[GW (G0W0 from LDA)] trigonal GeSi5 (space group No. 156): calculated minimum direct energy gap = 1.810 eV
[GGA-PBEsol] tetragonal Sr4MoFe3O12 (strontium molybdenum iron oxide) (space group No. 123), uniaxial strain ε = -1.5% along [100]: calculated energy band gap = 0.00 eV
[revTPSS] Ba3Ti2ZrO9 (space group Cmmm): effective mass of electrons = 0.63 m0
[SevenNet-l3i5 (machine-learned potential)] tetragonal BaPbAl4Te8 (barium lead aluminum telluride) (space group No. 89): volume = 34.8 Å³ per atom
[PBE+D3(BJ)] monoclinic ZrSnCl8 (zirconium tin chloride) (space group No. 3): total (electronic + ionic) dielectric constant = 6.9
[SevenNet-0 (machine-learned potential)] antiperovskite Ca3GeN: VRH shear modulus G = 38.27 GPa, polycrystalline Young's modulus (Hill) = 93.09 GPa, elastic stiffness constant C11 = 107.8 GPa, elastic stiffness constant C12 = 28.12 GPa, elastic stiffness constant C44 = 37.27 GPa, isotropic Poisson ratio (VRH) = 0.216
[r²SCAN] tetragonal ordered Ba0.5Sr0.5TiO3 (space group No. 123), -1% (110) biaxial strain: volume = 12.2 Å³ per atom
[GGA-PBE] cubic CdSc2O4 (cadmium scandium oxide) (space group No. 227) (remark: without LO-TO splitting): highest-frequency Γ mode without LO–TO splitting = 607 cm⁻¹
[HSE06@PBE] monoclinic MgGa2S2Se2 (space group No. 5), +2.25% (001) biaxial strain, out-of-plane dimension fixed: calculated minimum direct energy gap = 3.125 eV
[SevenNet-0 (machine-learned potential)] BaSrHfTiO6 (space group P4/nmm): formation energy = -3.27 eV/atom
[GGA-PBE] GaB3P2Sb2 (space group R3m): ρ = 4.885 g/cm³, mean nearest-neighbour (NN) spacing = 2.111 Å, unit cell dimension a = 3.651 Å, c-axis lattice parameter = 36.02 Å, average distance from the B site to its 4 nearest neighbors = 2.193 Å
[PET-OMAD-S (machine-learned potential)] trigonal SnSi5 (tin silicide) (space group No. 156), lattice fixed to that of GeSi5: K_0 = 106 GPa
[GGA-PBE] tetragonal WGe2 (tungsten germanide) (space group No. 139): volume = 15.4 Å³ per atom
[GGA-PBE] monoclinic In5AlP6 (indium aluminum phosphide) (space group No. 6), +1% (001) biaxial strain: hole conductivity effective mass (directional harmonic mean) = 0.150 m0, E_strained − E_unstrained = 2.098 meV/atom, direction-averaged in-plane stress σ_ip (positive for tension) = 1.319 GPa
[GGA-PBEsol] tetragonal intermetallic CoRuSn4 (space group No. 123) (remark: without LO-TO splitting): highest-frequency Γ mode without LO–TO splitting = 190 cm⁻¹
[GGA-PBE] In2NAs (space group R3m), -1% biaxial strain in the (0001) plane: volume = 22.0 Å³ per atom